Relaxed structures from a DFT study of S on As's site at the As core of the 90° Shockley partial in AlAs (F-43m)

They can include metastable forms and reference structures, such as a clean host or a free molecule. Learned potentials proposed many of the starting structures, and made any amorphous part.

The defect in the dipole's cell (Al288As287S, charge -2, net moment 1 μB), relaxed in r2SCAN:
576
Lattice="19.6482 -19.728 0.0167 22.0094 19.728 -0.0284 0 0 16.0645" pbc="T T T"
Al 22.729 -16.025 0.013
As 22.631 -13.563 0.009
Al 17.994 -12.744 0.01
As 10.987 -10.294 0.017
As 17.975 -10.278 0.009
As 24.892 -10.254 0.003
Al 20.299 -9.454 0.008
As 20.341 -6.991 0.009
As 27.213 -7.013 0.007
Al 15.717 -6.156 0.002
Al 22.662 -6.158 0.006
Al 29.519 -6.229 0.021
Al 8.616 -6.131 0.015
As 29.558 -3.794 0.026
As 8.524 -3.673 0.018
As 15.853 -3.698 -0.001
As 22.79 -3.699 0.008
Al 3.818 -2.865 0.007
Al 18.215 -2.874 0.005
Al 25.113 -2.858 -0.004
As 18.583 -0.431 -0.001
Al 1.107 0.414 0.009
Al 7.936 0.403 0.039
As 28.188 2.84 0.004
As 35.45 2.808 -0.002
As 21.195 2.873 0.002
Al 30.598 3.556 0.038
Al 23.528 3.708 0.003
Al 16.691 3.757 0.001
As 30.647 6.064 0.012
As 16.757 6.198 0.004
As 23.638 6.17 0.001
Al 32.98 6.931 -0.005
Al 19.053 7.006 -0.001
Al 25.969 6.987 0.007
As 19.068 9.457 -0.002
As 26.002 9.452 -0.002
Al 14.454 10.24 0.009
Al 21.369 10.286 -0.008
Al 28.333 10.27 0.004
As 14.421 12.684 0.033
As 21.325 12.743 -0.016
As 28.305 12.738 -0.01
Al 16.705 13.527 -0.011
Al 23.632 13.568 -0.017
As 3.447 -0.417 0.07
Al 31.849 -3.024 0.151
Al 13.98 0.615 0.256
As 32.221 -0.649 0.445
Al 11.655 0.607 1.365
As 12.263 -3.582 1.861
As 34.713 -0.521 1.92
As 10.97 2.933 1.923
As 16.97 -16.852 2.007
Al 19.278 -16.023 2.016
As 19.171 -13.562 2.015
As 26.066 -13.524 1.992
Al 14.468 -12.779 2.018
Al 21.481 -12.74 2.015
As 14.474 -10.29 2.013
As 21.45 -10.28 2.014
As 28.339 -10.274 1.998
Al 16.81 -9.456 2.018
Al 30.656 -9.514 2.008
Al 9.831 -9.415 2.027
Al 23.757 -9.447 2.015
As 30.649 -7.086 2.01
As 16.856 -6.984 2.024
As 23.786 -6.992 2.015
As 9.845 -6.917 2.02
Al 19.195 -6.164 2.019
Al 26.096 -6.179 2.012
Al 12.195 -6.068 1.953
As 5.038 -3.672 2.023
As 19.33 -3.701 2.027
As 26.183 -3.722 2.011
Al 21.671 -2.862 2.016
Al 28.492 -2.92 2.017
Al 35.147 -2.914 2.014
Al 14.707 -2.82 1.99
As 28.746 -0.463 1.982
As 21.987 -0.41 2.019
Al 17.549 0.405 2.039
Al 24.327 0.432 1.988
Al 39.329 0.418 1.96
As 4.228 2.87 2
As 17.769 2.866 2.01
As 24.678 2.882 2.014
Al 34.191 3.542 2.009
Al 20.072 3.703 2.015
Al 27.049 3.683 2.018
Al 6.49 3.756 1.965
Al 13.236 3.797 1.972
As 34.144 6.057 2
As 13.296 6.234 2.003
As 20.18 6.164 2.008
As 27.136 6.155 2.016
Al 29.493 6.934 2.027
Al 8.716 7.016 1.959
Al 15.604 6.993 2.007
Al 22.491 6.999 2.01
As 15.612 9.437 2.011
As 29.519 9.43 2.009
As 22.524 9.462 2.003
Al 17.907 10.263 2.003
Al 24.842 10.291 2.004
As 17.866 12.714 1.994
As 24.814 12.755 1.996
Al 20.155 13.554 1.991
Al 27.136 13.59 2
As 20.042 16.008 1.973
Al 22.326 16.849 1.976
As 22.006 19.304 1.978
Al 32.937 -6.273 2.086
Al 7.363 -2.793 2.059
As 15.274 -0.425 2.068
Al 4.651 0.423 2.054
As 31.754 2.734 2.093
As 32.908 -3.847 2.174
As 7.032 -0.343 2.18
Al 31.045 0.34 2.314
As 11.798 -0.39 3.68
Al 11.206 -2.763 3.931
Al 35.887 0.395 3.852
As 20.441 -16.853 4.024
Al 22.741 -16.026 4.028
As 15.684 -13.566 4.021
As 22.63 -13.568 4.023
Al 18.006 -12.741 4.023
Al 24.928 -12.741 4.017
As 10.993 -10.285 4.031
As 17.982 -10.278 4.022
As 24.887 -10.289 4.019
Al 20.303 -9.455 4.022
Al 27.191 -9.489 4.01
Al 13.317 -9.41 4.013
As 27.188 -7.052 4.018
As 20.345 -6.994 4.024
As 13.34 -6.917 3.995
Al 29.505 -6.329 4.016
Al 22.661 -6.16 4.022
Al 15.7 -6.127 4.03
Al 8.688 -6.014 4.032
As 29.495 -3.915 4.002
As 36.299 -3.764 4.008
As 15.804 -3.659 4.042
As 22.785 -3.702 4.024
As 8.719 -3.495 4.039
Al 3.799 -2.874 4.022
Al 18.188 -2.856 4.034
Al 25.105 -2.875 4.018
As 3.455 -0.421 4.017
As 25.381 -0.419 4.019
As 38.244 -0.421 3.97
Al 1.132 0.42 3.998
Al 14.095 0.39 4.043
Al 27.69 0.408 3.959
As 28.207 2.839 4.042
As 35.475 2.844 4
As 14.324 2.864 3.968
As 21.204 2.877 4.025
As 7.564 3.014 4
Al 16.623 3.685 4.008
Al 23.534 3.715 4.021
Al 37.795 3.696 3.986
Al 9.865 3.786 3.953
As 16.723 6.144 4.013
As 9.859 6.232 3.962
As 23.648 6.18 4.018
Al 32.992 6.946 4.007
Al 12.157 7.019 4.008
Al 19.026 6.974 4.013
Al 25.98 7.005 4.017
As 19.055 9.43 4.007
As 12.153 9.454 4.014
As 26.024 9.478 4.011
Al 14.468 10.215 4.027
Al 21.356 10.271 4.009
Al 28.361 10.31 4.011
As 14.456 12.646 4.047
As 21.319 12.729 3.999
As 28.365 12.801 4.002
Al 16.727 13.517 4.01
Al 23.623 13.56 4
As 23.506 16.017 3.988
Al 18.9 16.852 3.983
As 18.567 -0.412 4.097
Al 20.903 0.423 4.056
Al 30.632 3.591 4.097
As 30.652 6.087 4.059
Al 31.723 -3.045 4.173
Al 8.049 0.614 4.274
As 31.218 -0.63 4.678
Al 10.37 0.604 5.386
As 28.933 -0.604 5.811
As 34.909 -0.47 5.879
As 10.979 2.938 5.94
As 16.968 -16.85 6.03
Al 19.282 -16.025 6.035
As 19.171 -13.563 6.035
As 26.064 -13.522 6.04
Al 14.515 -12.729 6.028
Al 21.482 -12.742 6.034
As 14.494 -10.255 6.019
As 21.449 -10.281 6.033
As 28.341 -10.272 6.02
Al 23.756 -9.452 6.025
Al 30.652 -9.494 6.041
Al 9.833 -9.412 6.037
Al 16.828 -9.442 6.029
As 30.648 -7.058 6.046
As 16.872 -6.979 6.026
As 23.782 -6.998 6.031
As 9.845 -6.916 6.037
Al 19.208 -6.16 6.032
Al 26.095 -6.202 6.028
Al 12.193 -6.066 6.024
As 26.175 -3.751 6.03
As 5.012 -3.703 6.023
As 19.344 -3.703 6.031
As 12.253 -3.576 6.026
Al 28.49 -3.019 6.001
Al 21.684 -2.863 6.037
Al 35.155 -2.934 5.997
Al 7.325 -2.81 6.031
Al 24.355 0.44 6.043
Al 39.371 0.426 5.969
As 4.216 2.875 6.028
As 17.742 2.865 6.026
As 24.679 2.891 6.033
Al 13.267 3.729 5.985
Al 20.058 3.696 6.027
Al 27.038 3.702 6.025
Al 34.295 3.684 6.026
Al 6.488 3.756 6.034
As 13.29 6.182 6.004
As 20.171 6.159 6.024
As 27.133 6.169 6.03
As 34.201 6.154 6.018
Al 8.717 7.011 5.982
Al 15.596 6.968 6.022
Al 22.485 6.992 6.023
Al 29.484 6.968 6.045
As 15.615 9.411 6.03
As 22.518 9.454 6.019
As 29.515 9.453 6.026
Al 17.911 10.242 6.017
Al 24.837 10.279 6.018
As 17.883 12.689 6.006
As 24.803 12.741 6.01
Al 20.166 13.552 6.009
Al 27.124 13.569 6.005
As 20.06 16.01 5.992
Al 22.343 16.855 6.001
As 22.061 19.316 5.998
Al 32.956 -6.299 6.066
As 32.935 -3.866 6.102
Al 14.668 -2.796 6.07
As 6.754 -0.41 6.106
As 22.034 -0.415 6.051
Al 4.479 0.413 6.068
Al 17.378 0.417 6.09
As 31.96 2.818 6.118
As 14.992 -0.349 6.195
Al 32.669 0.433 6.322
As 10.225 -0.406 7.684
Al 10.84 -2.787 7.94
Al 35.985 0.385 7.877
As 15.682 -13.561 8.043
As 22.635 -13.558 8.044
Al 18.007 -12.737 8.045
Al 24.924 -12.695 8.035
As 17.983 -10.27 8.043
As 24.902 -10.245 8.036
Al 13.327 -9.434 8.033
Al 20.306 -9.448 8.042
Al 27.213 -9.445 8.028
As 13.371 -6.958 8.011
As 20.349 -6.985 8.044
As 27.237 -6.992 8.038
Al 22.671 -6.154 8.043
Al 8.615 -6.129 8.049
Al 15.722 -6.15 8.037
As 36.3 -3.8 7.99
As 15.858 -3.692 8.035
As 22.809 -3.691 8.044
As 29.617 -3.741 8.045
Al 3.821 -2.865 8.047
Al 18.221 -2.869 8.046
Al 25.139 -2.858 8.039
As 18.593 -0.426 8.042
As 25.579 -0.413 7.982
As 38.296 -0.435 7.984
Al 20.918 0.422 8.046
Al 27.971 0.415 7.963
As 35.48 2.824 8.029
As 7.628 2.88 8.015
As 21.196 2.878 8.038
As 28.249 2.861 8.008
As 14.403 3.015 8.019
Al 23.528 3.712 8.039
Al 37.8 3.7 8.02
Al 9.883 3.77 7.955
Al 16.687 3.759 8.036
As 30.658 6.102 8.049
As 9.854 6.215 7.987
As 16.754 6.2 8.036
As 23.636 6.173 8.035
Al 12.159 6.992 8.014
Al 19.05 7.008 8.034
Al 25.969 6.987 8.039
Al 32.995 6.959 8.029
As 12.152 9.432 8.025
As 19.067 9.459 8.034
As 26.001 9.453 8.031
Al 14.464 10.206 8.038
Al 21.368 10.286 8.028
Al 28.331 10.275 8.034
As 21.327 12.743 8.023
As 28.303 12.742 8.022
Al 16.731 13.485 8.01
Al 23.634 13.568 8.021
As 23.521 16.026 8.015
Al 18.901 16.829 7.999
As 20.437 -16.853 8.05
Al 22.733 -16.022 8.05
As 10.993 -10.274 8.051
Al 29.55 -6.203 8.051
As 8.522 -3.671 8.052
As 3.457 -0.416 8.118
Al 1.123 0.419 8.071
Al 7.933 0.403 8.074
Al 30.654 3.61 8.088
As 14.447 12.641 8.055
Al 31.95 -3.041 8.16
Al 13.976 0.616 8.29
As 32.544 -0.64 8.563
Al 11.652 0.606 9.397
As 34.786 -0.618 9.752
As 12.262 -3.58 9.894
As 26.068 -13.518 10.027
As 14.477 -10.287 10.047
As 21.458 -10.273 10.048
As 28.338 -10.265 10.034
Al 30.649 -9.5 10.047
Al 23.766 -9.437 10.048
As 23.804 -6.98 10.049
Al 26.116 -6.16 10.046
Al 12.195 -6.066 9.988
As 26.226 -3.701 10.048
Al 35.177 -3.044 10.011
Al 14.706 -2.819 10.024
As 22.063 -0.406 10.046
As 28.872 -0.443 10.048
Al 24.438 0.42 10.026
Al 39.305 0.422 10.03
As 4.231 2.872 10.038
As 10.968 2.933 9.956
As 17.768 2.87 10.044
As 24.697 2.877 10.035
Al 34.195 3.556 10.041
Al 20.071 3.708 10.049
Al 27.066 3.668 10.045
Al 6.492 3.76 10
Al 13.234 3.797 10.006
As 27.143 6.145 10.039
As 34.149 6.065 10.029
As 13.296 6.232 10.038
As 20.178 6.169 10.044
Al 8.716 7.022 9.994
Al 15.605 6.99 10.045
Al 22.49 7.001 10.044
As 29.517 9.444 10.041
As 22.523 9.463 10.039
Al 17.907 10.261 10.043
Al 24.842 10.29 10.039
As 17.865 12.714 10.041
As 24.814 12.754 10.033
Al 20.155 13.552 10.031
Al 27.136 13.59 10.035
As 20.038 16.008 10.022
Al 22.324 16.851 10.02
As 21.988 19.305 10.031
As 16.973 -16.849 10.054
Al 19.284 -16.019 10.058
As 19.173 -13.559 10.053
Al 14.474 -12.775 10.052
Al 21.485 -12.734 10.051
Al 16.814 -9.452 10.052
Al 9.833 -9.41 10.064
As 30.638 -7.064 10.059
As 16.863 -6.98 10.057
As 9.846 -6.913 10.054
Al 32.952 -6.346 10.1
Al 19.203 -6.158 10.054
As 5.038 -3.673 10.062
As 19.348 -3.695 10.061
Al 21.695 -2.855 10.054
Al 28.543 -2.899 10.057
Al 7.363 -2.793 10.095
As 15.272 -0.423 10.101
Al 4.655 0.425 10.099
Al 17.546 0.409 10.073
As 31.762 2.756 10.142
Al 29.49 6.955 10.06
As 15.613 9.431 10.053
As 32.941 -3.933 10.164
As 7.035 -0.343 10.218
Al 31.173 0.342 10.279
As 11.796 -0.39 11.712
Al 27.204 -9.454 12.046
Al 13.315 -9.414 12.048
As 13.34 -6.92 12.027
Al 11.206 -2.763 11.964
As 38.083 -0.429 11.971
Al 35.654 0.343 12.002
Al 1.118 0.42 12.044
As 35.434 2.811 12.031
As 14.324 2.865 12
As 21.21 2.876 12.049
As 7.567 3.015 12.033
Al 16.623 3.688 12.042
Al 23.544 3.707 12.047
Al 37.768 3.673 12.025
Al 9.867 3.788 11.986
As 9.859 6.233 11.994
As 23.652 6.174 12.045
Al 32.99 6.937 12.047
Al 12.156 7.022 12.04
Al 19.025 6.978 12.05
Al 25.984 6.996 12.045
As 19.052 9.436 12.048
As 12.15 9.457 12.046
As 26.026 9.471 12.041
Al 21.355 10.273 12.046
Al 28.359 10.311 12.046
As 21.314 12.732 12.039
As 28.366 12.801 12.037
Al 23.62 13.56 12.036
As 23.5 16.017 12.028
Al 18.864 16.853 12.019
As 20.445 -16.85 12.062
Al 22.745 -16.019 12.064
As 15.666 -13.586 12.057
As 22.636 -13.56 12.058
Al 17.993 -12.751 12.058
Al 24.934 -12.726 12.051
As 10.994 -10.292 12.064
As 17.98 -10.285 12.056
As 24.9 -10.27 12.053
Al 20.303 -9.455 12.056
As 20.355 -6.993 12.056
As 27.216 -7.007 12.055
Al 22.674 -6.151 12.056
Al 29.523 -6.229 12.066
Al 15.7 -6.128 12.062
Al 8.689 -6.015 12.066
As 29.545 -3.787 12.078
As 36.262 -3.755 12.08
As 15.807 -3.66 12.073
As 22.819 -3.693 12.057
As 8.72 -3.496 12.073
Al 31.822 -3.014 12.122
Al 3.795 -2.873 12.059
Al 18.192 -2.855 12.061
Al 25.147 -2.854 12.069
S 32.034 -0.723 12.087
As 3.445 -0.42 12.055
As 18.58 -0.412 12.117
As 25.511 -0.41 12.062
Al 14.092 0.391 12.075
Al 20.924 0.42 12.067
As 28.202 2.845 12.075
Al 30.592 3.618 12.136
As 16.723 6.147 12.051
As 30.645 6.104 12.082
Al 14.466 10.213 12.069
As 14.446 12.643 12.097
Al 16.712 13.522 12.055
Al 27.882 0.38 12.155
Al 8.054 0.616 12.309
Al 10.373 0.606 13.42
Al 24.36 0.427 14.05
Al 39.265 0.406 13.993
As 10.982 2.94 13.972
Al 13.269 3.731 14.016
As 13.292 6.183 14.034
Al 8.718 7.015 14.013
As 22.521 9.451 14.049
Al 24.839 10.275 14.048
As 24.804 12.737 14.04
Al 20.151 13.562 14.043
Al 27.125 13.567 14.039
As 20.032 16.021 14.03
Al 22.319 16.859 14.032
As 21.99 19.316 14.014
As 16.95 -16.86 14.06
Al 19.267 -16.031 14.065
As 19.164 -13.567 14.067
As 26.065 -13.52 14.072
Al 14.479 -12.767 14.064
Al 21.478 -12.74 14.065
As 14.48 -10.283 14.051
As 21.452 -10.277 14.064
As 28.34 -10.268 14.051
Al 16.815 -9.458 14.061
Al 30.648 -9.484 14.067
Al 9.833 -9.418 14.071
Al 23.761 -9.437 14.058
As 16.867 -6.991 14.056
As 23.802 -6.979 14.064
As 30.635 -7.049 14.076
As 9.845 -6.921 14.07
Al 32.93 -6.258 14.1
Al 19.203 -6.167 14.061
Al 26.115 -6.153 14.065
Al 12.192 -6.069 14.055
As 32.887 -3.825 14.145
As 5.014 -3.704 14.055
As 19.343 -3.708 14.057
As 26.242 -3.697 14.073
As 12.253 -3.579 14.057
Al 21.685 -2.867 14.058
Al 35.1 -2.863 14.07
Al 7.326 -2.811 14.062
Al 14.667 -2.798 14.099
Al 28.551 -2.819 14.092
As 6.757 -0.411 14.136
As 22.035 -0.419 14.063
As 29.134 -0.436 14.095
As 34.64 -0.446 14.05
Al 4.483 0.414 14.096
Al 17.38 0.416 14.11
As 31.845 2.715 14.1
As 4.221 2.876 14.06
As 17.745 2.864 14.055
As 24.676 2.883 14.06
Al 34.208 3.582 14.064
Al 20.062 3.693 14.053
Al 27.035 3.7 14.069
Al 6.491 3.759 14.065
As 34.164 6.083 14.05
As 20.174 6.157 14.055
As 27.131 6.168 14.062
Al 15.595 6.976 14.06
Al 22.489 6.988 14.052
Al 29.481 6.964 14.082
As 15.61 9.422 14.074
As 29.514 9.45 14.059
Al 17.905 10.255 14.056
As 17.866 12.706 14.055
As 14.993 -0.35 14.222
Al 31.997 0.216 14.221
As 10.228 -0.406 15.717
As 13.367 -6.967 16.041
Al 10.842 -2.788 15.971
As 38.21 -0.428 16.023
Al 35.843 0.338 16.016
Al 27.821 0.382 15.966
As 7.631 2.88 16.045
Al 37.764 3.685 16.047
Al 9.885 3.771 15.986
As 9.856 6.215 16.016
Al 12.162 6.993 16.041
As 12.154 9.432 16.047
As 23.518 16.026 16.035
Al 18.86 16.846 16.038
As 20.432 -16.856 16.073
As 15.67 -13.573 16.073
Al 24.919 -12.701 16.066
Al 27.202 -9.458 16.059
Al 13.319 -9.446 16.063
As 36.25 -3.758 16.055
As 25.456 -0.412 16.053
Al 20.903 0.42 16.056
As 14.406 3.015 16.051
